Task: estimate the PBEsol ΔSCF on r2SCAN+rVV10 geometries result for a C atom (in C6H16HfN2; bonded to 3 H and C; one of 2 alike) of the adsorbed product of the step O-H* + O-Hf(NEtMe)3* → (O)2Hf(NEtMe)2* + HNEtMe (earlier: Hf(NEtMe)4 binds at O-H and loses NEtMe as HNEtMe) on α-cristobalite SiO2(101) with 4.9 single silanols per nm² (coverage 0.61 per nm²) (remark: not checked against measurements; the product may have lower forms).
Answer: C 1s XPS chemical shift with respect to C bonded to 3 H and one C in gaseous tetrakis(ethylmethylamido)hafnium 0.00 eV